First-principles data

Crystal	Symmetry	Method	Result
hexagonal AlCuHo	P-62m, no. 189	r²SCAN	width of the energy range where the principal components of Re ε differ in sign 0.00 eV; mean imaginary dielectric constant ε₂ due to interband transitions at wavelengths of 800 to 2500 nm 32
tetragonal MnTl$_3$Cl$_5$	I4/mcm, no. 140	r²SCAN+U+rVV10	antiferromagnetic transition temperature 5.1 K; mean-field ordering temperature 7.5 K; Curie–Weiss θ -7.5 K; magnon bandwidth 0.78 meV; maximum magnon propagation speed 0.44 km/s; slowest magnon speed 0.34 km/s
SmZn2Al2	I4/mmm	r²SCAN	average Sm Bader charge 1.47 e; average Zn Bader charge -1.48 e; average Al Bader charge 0.75 e
Bi2MnPtO8	Cmmm	r²SCAN	stiffness matrix element C$_{11}$ 362 GPa; stiffness matrix element C$_{12}$ 8.8 GPa; stiffness matrix element C$_{13}$ 200 GPa; stiffness matrix element C$_{22}$ 297 GPa; stiffness matrix element C$_{23}$ 137 GPa; stiffness matrix element C$_{33}$ 292 GPa
Ag2TeO3	P21/c	r²SCAN	VB1–VB2 splitting 0.02 eV
tetragonal Ga$_5$ZnCo$_4$	P4/mmm, no. 123	r²SCAN	L* value 79; CIE a* -1; b* value 1; CIELAB chroma C* 2
TlBiO2	C2/c	r²SCAN+rVV10	K/G 1.83; speed of sound (longitudinal) 2.26 km/s; transverse speed of sound 1.27 km/s; mean acoustic wave velocity 1.42 km/s; Debye temp. 154 K; minimum phonon thermal conductivity 0.36 W/(m K)
Ba2CuPoO6	Fm-3m	r²SCAN	modulus of rigidity (G) 61.0 GPa; Young's modulus of elasticity 158 GPa; ν 0.30; theoretical density 7.59 g/cm³; inverse volume compressibility 129 GPa; elastic anisotropy index Aᵁ 0.68
SrMg2Ag2	I4/mmm	r²SCAN	g(E$_F$) 0.52 per eV per atom
monoclinic CrAlInF$_6$	C2, no. 5	r²SCAN+U	modulus of rigidity (G) 12.4 GPa; Young's modulus of elasticity 33.3 GPa; ν 0.34; theoretical density 3.54 g/cm³; inverse volume compressibility 31.7 GPa; elastic anisotropy index Aᵁ 0.97
monoclinic CuCr$_3$P$_4$O$_{16}$	Pm, no. 6	r²SCAN+U	magnetization 0.32 T
orthorhombic RhCaGe$_3$	Cmmm, no. 65	r²SCAN	real part of the dielectric function at 633 nm -0.31; imaginary dielectric function ε$_2$(633 nm) 11